Relaxed structures from a DFT study of Rh(EtCp) adsorbed on Rh(100)

They can include metastable forms and reference structures, such as a clean host or a free molecule. Learned potentials proposed many of the starting structures, and made any amorphous part.

A slab (C7H9Rh81), relaxed in rev-vdW-DF2 with the first 48 atoms held:
97
Lattice="10.7803 0 0 0 10.7803 0 0 0 25" pbc="T T F"
Rh 0 0 6
Rh 2.695 0 6
Rh 5.39 0 6
Rh 8.085 0 6
Rh 0 2.695 6
Rh 2.695 2.695 6
Rh 5.39 2.695 6
Rh 8.085 2.695 6
Rh 0 5.39 6
Rh 2.695 5.39 6
Rh 5.39 5.39 6
Rh 8.085 5.39 6
Rh 0 8.085 6
Rh 2.695 8.085 6
Rh 5.39 8.085 6
Rh 8.085 8.085 6
Rh 1.347 1.347 7.906
Rh 4.043 1.347 7.906
Rh 6.738 1.347 7.906
Rh 9.433 1.347 7.906
Rh 1.347 4.043 7.906
Rh 4.043 4.043 7.906
Rh 6.738 4.043 7.906
Rh 9.433 4.043 7.906
Rh 1.347 6.738 7.906
Rh 4.043 6.738 7.906
Rh 6.738 6.738 7.906
Rh 9.433 6.738 7.906
Rh 1.347 9.433 7.906
Rh 4.043 9.433 7.906
Rh 6.738 9.433 7.906
Rh 9.433 9.433 7.906
Rh 0 0 9.811
Rh 2.695 0 9.811
Rh 5.39 0 9.811
Rh 8.085 0 9.811
Rh 0 2.695 9.811
Rh 2.695 2.695 9.811
Rh 5.39 2.695 9.811
Rh 8.085 2.695 9.811
Rh 0 5.39 9.811
Rh 2.695 5.39 9.811
Rh 5.39 5.39 9.811
Rh 8.085 5.39 9.811
Rh 0 8.085 9.811
Rh 2.695 8.085 9.811
Rh 5.39 8.085 9.811
Rh 8.085 8.085 9.811
Rh 1.348 1.348 11.734
Rh 6.737 1.341 11.742
Rh 4.035 1.355 11.719
Rh 9.44 1.355 11.719
Rh 1.348 4.042 11.729
Rh 4.042 4.042 11.733
Rh 6.738 4.043 11.741
Rh 9.433 4.043 11.734
Rh 1.348 6.738 11.733
Rh 4.035 6.73 11.718
Rh 6.736 6.743 11.74
Rh 9.44 6.73 11.718
Rh 1.349 9.433 11.74
Rh 4.05 9.433 11.743
Rh 6.737 9.433 11.747
Rh 9.428 9.433 11.74
Rh 2.701 0.006 13.553
Rh 5.38 0.011 13.601
Rh 8.098 0.012 13.598
Rh 10.775 0.005 13.552
Rh -0.001 2.696 13.557
Rh 2.695 2.695 13.557
Rh 5.384 2.691 13.553
Rh 8.091 2.688 13.553
Rh 0.003 5.391 13.555
Rh 2.695 5.39 13.556
Rh 5.381 5.397 13.552
Rh 8.09 5.395 13.557
Rh 2.701 8.079 13.553
Rh 5.382 8.074 13.603
Rh 8.098 8.079 13.588
Rh 10.774 8.078 13.553
Rh 6.738 9.431 15.33
H 8.044 6.075 16.013
H 9.655 7.981 16.52
H 9.412 5.566 17.028
C 8.516 6.202 17.008
H 6.292 0.902 17.144
H 8.782 10.613 17.107
H 5.905 7.314 17.21
C 8.886 7.662 17.247
C 6.333 8.313 17.206
C 7.736 8.623 17.185
C 5.591 9.54 17.199
H 4.508 9.633 17.205
C 7.848 10.056 17.151
C 6.533 10.623 17.169
H 7.811 5.825 17.764
H 9.354 7.765 18.244

A slab (C7H9Rh81), relaxed in rev-vdW-DF2 with the first 48 atoms held:
97
Lattice="10.7803 0 0 0 10.7803 0 0 0 25" pbc="T T F"
Rh 0 0 6
Rh 2.695 0 6
Rh 5.39 0 6
Rh 8.085 0 6
Rh 0 2.695 6
Rh 2.695 2.695 6
Rh 5.39 2.695 6
Rh 8.085 2.695 6
Rh 0 5.39 6
Rh 2.695 5.39 6
Rh 5.39 5.39 6
Rh 8.085 5.39 6
Rh 0 8.085 6
Rh 2.695 8.085 6
Rh 5.39 8.085 6
Rh 8.085 8.085 6
Rh 1.347 1.347 7.906
Rh 4.043 1.347 7.906
Rh 6.738 1.347 7.906
Rh 9.433 1.347 7.906
Rh 1.347 4.043 7.906
Rh 4.043 4.043 7.906
Rh 6.738 4.043 7.906
Rh 9.433 4.043 7.906
Rh 1.347 6.738 7.906
Rh 4.043 6.738 7.906
Rh 6.738 6.738 7.906
Rh 9.433 6.738 7.906
Rh 1.347 9.433 7.906
Rh 4.043 9.433 7.906
Rh 6.738 9.433 7.906
Rh 9.433 9.433 7.906
Rh 0 0 9.811
Rh 2.695 0 9.811
Rh 5.39 0 9.811
Rh 8.085 0 9.811
Rh 0 2.695 9.811
Rh 2.695 2.695 9.811
Rh 5.39 2.695 9.811
Rh 8.085 2.695 9.811
Rh 0 5.39 9.811
Rh 2.695 5.39 9.811
Rh 5.39 5.39 9.811
Rh 8.085 5.39 9.811
Rh 0 8.085 9.811
Rh 2.695 8.085 9.811
Rh 5.39 8.085 9.811
Rh 8.085 8.085 9.811
Rh 4.05 1.34 11.718
Rh 6.737 1.347 11.733
Rh 9.425 1.34 11.718
Rh 1.349 1.353 11.74
Rh 1.348 4.043 11.746
Rh 4.036 4.042 11.743
Rh 6.736 4.043 11.74
Rh 9.438 4.043 11.74
Rh 1.349 6.731 11.742
Rh 4.05 6.745 11.719
Rh 6.737 6.738 11.734
Rh 9.426 6.745 11.719
Rh 1.347 9.433 11.741
Rh 4.043 9.432 11.733
Rh 6.738 9.432 11.729
Rh 9.433 9.433 11.734
Rh 2.704 0.007 13.552
Rh 5.39 0 13.556
Rh 8.082 0.001 13.555
Rh 10.776 0.005 13.556
Rh 2.704 2.684 13.603
Rh 5.384 2.688 13.553
Rh 8.091 2.689 13.553
Rh 10.768 2.688 13.588
Rh 2.705 5.401 13.601
Rh 5.384 5.396 13.553
Rh 8.091 5.395 13.552
Rh 10.767 5.403 13.598
Rh 2.701 8.081 13.553
Rh 5.39 8.085 13.557
Rh 8.086 8.086 13.557
Rh 10.774 8.078 13.553
Rh 1.347 4.039 15.33
H 10.714 0.723 16.032
H 9.163 2.69 16.501
H 9.315 0.274 17.032
C 10.234 0.877 17.019
C 0.258 4.707 17.15
H 10.125 5.298 17.105
H 1.873 6.274 17.145
H 2.098 1.894 17.209
C 9.913 2.352 17.24
C 1.707 2.909 17.205
C 0.316 3.271 17.182
C 2.494 4.108 17.2
H 3.58 4.16 17.208
C 1.593 5.224 17.17
H 0.133 0.483 17.79
H 9.437 2.481 18.231

A slab (C7H9Rh81), relaxed in rev-vdW-DF2 with the first 48 atoms held:
97
Lattice="10.7803 0 0 0 10.7803 0 0 0 25" pbc="T T F"
Rh 0 0 6
Rh 2.695 0 6
Rh 5.39 0 6
Rh 8.085 0 6
Rh 0 2.695 6
Rh 2.695 2.695 6
Rh 5.39 2.695 6
Rh 8.085 2.695 6
Rh 0 5.39 6
Rh 2.695 5.39 6
Rh 5.39 5.39 6
Rh 8.085 5.39 6
Rh 0 8.085 6
Rh 2.695 8.085 6
Rh 5.39 8.085 6
Rh 8.085 8.085 6
Rh 1.347 1.347 7.906
Rh 4.043 1.347 7.906
Rh 6.738 1.347 7.906
Rh 9.433 1.347 7.906
Rh 1.347 4.043 7.906
Rh 4.043 4.043 7.906
Rh 6.738 4.043 7.906
Rh 9.433 4.043 7.906
Rh 1.347 6.738 7.906
Rh 4.043 6.738 7.906
Rh 6.738 6.738 7.906
Rh 9.433 6.738 7.906
Rh 1.347 9.433 7.906
Rh 4.043 9.433 7.906
Rh 6.738 9.433 7.906
Rh 9.433 9.433 7.906
Rh 0 0 9.811
Rh 2.695 0 9.811
Rh 5.39 0 9.811
Rh 8.085 0 9.811
Rh 0 2.695 9.811
Rh 2.695 2.695 9.811
Rh 5.39 2.695 9.811
Rh 8.085 2.695 9.811
Rh 0 5.39 9.811
Rh 2.695 5.39 9.811
Rh 5.39 5.39 9.811
Rh 8.085 5.39 9.811
Rh 0 8.085 9.811
Rh 2.695 8.085 9.811
Rh 5.39 8.085 9.811
Rh 8.085 8.085 9.811
Rh 1.351 1.338 11.726
Rh 4.043 1.342 11.734
Rh 9.431 1.348 11.717
Rh 6.737 1.352 11.725
Rh 1.344 4.035 11.717
Rh 4.047 4.047 11.731
Rh 6.744 4.038 11.719
Rh 9.429 4.045 11.725
Rh 6.731 6.736 11.737
Rh 9.438 6.74 11.736
Rh 6.742 9.435 11.721
Rh 9.441 9.43 11.728
Rh 1.348 6.733 11.752
Rh 4.029 6.753 11.757
Rh 1.355 9.424 11.754
Rh 4.046 9.431 11.751
Rh 5.418 0.007 13.547
Rh 10.757 0.025 13.544
Rh 2.69 2.7 13.545
Rh 10.779 2.69 13.55
Rh 8.082 8.09 13.548
Rh 8.088 0.003 13.551
Rh 2.705 0.058 13.592
Rh 5.396 2.703 13.551
Rh 8.088 2.694 13.553
Rh 2.676 5.339 13.567
Rh 5.393 5.387 13.611
Rh 8.076 5.385 13.551
Rh 10.771 5.359 13.553
Rh 5.437 8.113 13.584
Rh 10.724 8.079 13.598
Rh 2.656 8.128 13.69
Rh 4.056 6.701 15.309
C 1.565 8.169 15.579
H 0.489 8.459 15.645
C 2.619 9.18 15.587
H 2.382 10.266 15.653
H 0.57 5.601 15.865
C 2.045 7.032 16.406
C 3.716 8.623 16.41
H 2.58 4.258 16.572
H 4.595 9.2 16.694
C 1.159 5.884 16.771
C 3.238 7.452 17.091
C 1.869 4.65 17.317
H 1.143 3.857 17.544
H 0.406 6.249 17.498
H 3.671 6.995 17.983
H 2.426 4.872 18.241

A slab (C7H9Rh81), relaxed in rev-vdW-DF2 with the first 48 atoms held:
97
Lattice="10.7803 0 0 0 10.7803 0 0 0 25" pbc="T T F"
Rh 0 0 6
Rh 2.695 0 6
Rh 5.39 0 6
Rh 8.085 0 6
Rh 0 2.695 6
Rh 2.695 2.695 6
Rh 5.39 2.695 6
Rh 8.085 2.695 6
Rh 0 5.39 6
Rh 2.695 5.39 6
Rh 5.39 5.39 6
Rh 8.085 5.39 6
Rh 0 8.085 6
Rh 2.695 8.085 6
Rh 5.39 8.085 6
Rh 8.085 8.085 6
Rh 1.347 1.347 7.906
Rh 4.043 1.347 7.906
Rh 6.738 1.347 7.906
Rh 9.433 1.347 7.906
Rh 1.347 4.043 7.906
Rh 4.043 4.043 7.906
Rh 6.738 4.043 7.906
Rh 9.433 4.043 7.906
Rh 1.347 6.738 7.906
Rh 4.043 6.738 7.906
Rh 6.738 6.738 7.906
Rh 9.433 6.738 7.906
Rh 1.347 9.433 7.906
Rh 4.043 9.433 7.906
Rh 6.738 9.433 7.906
Rh 9.433 9.433 7.906
Rh 0 0 9.811
Rh 2.695 0 9.811
Rh 5.39 0 9.811
Rh 8.085 0 9.811
Rh 0 2.695 9.811
Rh 2.695 2.695 9.811
Rh 5.39 2.695 9.811
Rh 8.085 2.695 9.811
Rh 0 5.39 9.811
Rh 2.695 5.39 9.811
Rh 5.39 5.39 9.811
Rh 8.085 5.39 9.811
Rh 0 8.085 9.811
Rh 2.695 8.085 9.811
Rh 5.39 8.085 9.811
Rh 8.085 8.085 9.811
Rh 4.042 1.341 11.742
Rh 9.433 1.348 11.734
Rh 1.34 1.354 11.719
Rh 6.745 1.355 11.718
Rh 1.347 4.041 11.732
Rh 4.043 4.043 11.741
Rh 6.737 4.043 11.734
Rh 9.432 4.042 11.729
Rh 1.339 6.73 11.716
Rh 4.043 6.744 11.742
Rh 6.744 6.729 11.719
Rh 9.432 6.737 11.732
Rh 1.353 9.434 11.74
Rh 4.043 9.433 11.747
Rh 6.733 9.433 11.74
Rh 9.434 9.434 11.74
Rh 2.683 5.396 13.55
Rh 0.007 0.006 13.553
Rh 2.686 0.009 13.601
Rh 5.403 0.012 13.6
Rh 8.08 0.006 13.553
Rh 0.001 2.695 13.557
Rh 2.69 2.691 13.553
Rh 5.396 2.688 13.552
Rh 8.084 2.696 13.557
Rh 0 5.391 13.556
Rh 5.398 5.396 13.559
Rh 8.088 5.391 13.556
Rh 0.007 8.078 13.552
Rh 2.683 8.072 13.597
Rh 5.406 8.081 13.595
Rh 8.081 8.078 13.552
Rh 4.036 9.418 15.33
H 5.218 6.033 15.985
H 2.769 6.461 16.515
H 4.513 4.767 17.018
C 4.788 5.831 16.987
H 1.747 9.047 17.12
H 5.655 0.253 17.201
H 2.978 0.683 17.161
C 3.568 6.711 17.237
C 3.83 8.186 17.172
H 6.076 8.365 17.192
C 5.105 8.853 17.198
C 2.821 9.217 17.152
C 4.883 10.267 17.206
C 3.47 10.494 17.182
H 5.581 6.001 17.73
H 3.151 6.487 18.237

A slab (C7H9Rh81), relaxed in rev-vdW-DF2 with the first 48 atoms held:
97
Lattice="10.7803 0 0 0 10.7803 0 0 0 25" pbc="T T F"
Rh 0 0 6
Rh 2.695 0 6
Rh 5.39 0 6
Rh 8.085 0 6
Rh 0 2.695 6
Rh 2.695 2.695 6
Rh 5.39 2.695 6
Rh 8.085 2.695 6
Rh 0 5.39 6
Rh 2.695 5.39 6
Rh 5.39 5.39 6
Rh 8.085 5.39 6
Rh 0 8.085 6
Rh 2.695 8.085 6
Rh 5.39 8.085 6
Rh 8.085 8.085 6
Rh 1.347 1.347 7.906
Rh 4.043 1.347 7.906
Rh 6.738 1.347 7.906
Rh 9.433 1.347 7.906
Rh 1.347 4.043 7.906
Rh 4.043 4.043 7.906
Rh 6.738 4.043 7.906
Rh 9.433 4.043 7.906
Rh 1.347 6.738 7.906
Rh 4.043 6.738 7.906
Rh 6.738 6.738 7.906
Rh 9.433 6.738 7.906
Rh 1.347 9.433 7.906
Rh 4.043 9.433 7.906
Rh 6.738 9.433 7.906
Rh 9.433 9.433 7.906
Rh 0 0 9.811
Rh 2.695 0 9.811
Rh 5.39 0 9.811
Rh 8.085 0 9.811
Rh 0 2.695 9.811
Rh 2.695 2.695 9.811
Rh 5.39 2.695 9.811
Rh 8.085 2.695 9.811
Rh 0 5.39 9.811
Rh 2.695 5.39 9.811
Rh 5.39 5.39 9.811
Rh 8.085 5.39 9.811
Rh 0 8.085 9.811
Rh 2.695 8.085 9.811
Rh 5.39 8.085 9.811
Rh 8.085 8.085 9.811
Rh 1.349 1.347 11.715
Rh 4.043 1.349 11.725
Rh 6.733 1.345 11.727
Rh 9.432 1.343 11.719
Rh 1.353 4.042 11.721
Rh 4.038 4.038 11.717
Rh 9.436 4.04 11.717
Rh 6.736 4.051 11.73
Rh 1.341 6.738 11.733
Rh 4.05 6.737 11.737
Rh 1.334 9.424 11.731
Rh 4.037 9.437 11.723
Rh 9.428 6.737 11.757
Rh 6.756 6.753 11.761
Rh 6.737 9.427 11.755
Rh 9.421 9.422 11.756
Rh 0.017 0.023 13.544
Rh 2.684 0.003 13.547
Rh 0.002 2.691 13.547
Rh 5.386 2.708 13.546
Rh 8.09 2.696 13.542
Rh 0.012 5.356 13.538
Rh 2.702 5.383 13.55
Rh 2.7 8.091 13.548
Rh 5.367 0.016 13.562
Rh 8.085 0.058 13.554
Rh 2.695 2.691 13.552
Rh 8.114 5.332 13.576
Rh 5.383 5.384 13.61
Rh 0.057 8.076 13.613
Rh 5.35 8.097 13.582
Rh 8.107 8.168 13.745
Rh 6.727 6.663 15.316
C 9.291 7.975 15.547
H 10.386 8.226 15.614
C 8.285 9.01 15.763
H 8.539 10.081 15.809
H 5.878 0.048 15.912
H 4.644 9.52 15.952
C 8.791 6.775 16.265
H 9.373 5.861 16.37
C 5.305 10.146 16.576
C 7.245 8.449 16.653
C 7.702 7.162 17.108
H 4.672 -0.001 17.215
C 6.244 9.275 17.408
H 7.322 6.62 17.976
H 5.649 8.606 18.052
H 6.819 9.931 18.092
